LiSrN (P42/mmc) | r2SCAN+rVV10 | volume 18.0 Å³ per atom